Computed values

Y₂LuAlO (P4/mmm), at 15 GPa by DFT (PBEsol) => cell volume per atom 17.6 Å³ per atom
ordered SnSe₀.₇₅S₀.₂₅ (Cm) by DFT (r2SCAN) => cell volume per atom 33.3 Å³ per atom
Hf₄AuC₂S (P6̄m2) by optB88-vdW => E_form -1.15 eV/atom
BeS (P4₂/mnm), +4.5% biaxial strain in the (001) plane by hybrid DFT (HSE06) => calculated electronic band gap 4.40 eV; vs experiment: unstrained BeS (F-43m): band gap = 5.5 eV
ordered Al₀.₅Ga₀.₅Te (Cm) by rVV10 => bulk elastic modulus 25 GPa
HfTa₃In₈ (I4/mmm) by HSE03 => calculated electronic band gap 0.00 eV
NaAg₃ZrSe₄ (P4̄3m) by DFT (PBEsol) => bulk elastic modulus 36 GPa
Nb8Hf (I4/mmm) by DFT (r2SCAN) => cell volume per atom 18.5 Å³ per atom
CoPtSi₄ (P4/mmm), at 9 GPa by BLYP => N(E) within ~0.2 eV of EF 0.224 states/eV per atom
Li2RhO2F (P-3m1) by SevenNet-0 (machine-learned potential) => polycrystalline shear modulus in the Voigt-Reuss-Hill approximation 23.21 GPa, Young's modulus E in the Hill approximation 64.43 GPa, c11 164.8 GPa, c12 114.5 GPa, c13 53.07 GPa, c33 124.6 GPa
cubic TiC, +2% uniaxial strain along [111] by PET-MAD-S 1.6 (machine-learned potential) => minimum optical phonon frequency ω_min at the Γ point (imaginary modes negative) 455.1 cm⁻¹
Be₂Hg₂ZnS₅ (I4̄m2), -3.6% uniaxial strain along [110] by DFT-LDA => calculated lowest direct band-gap energy E_dir 0.913 eV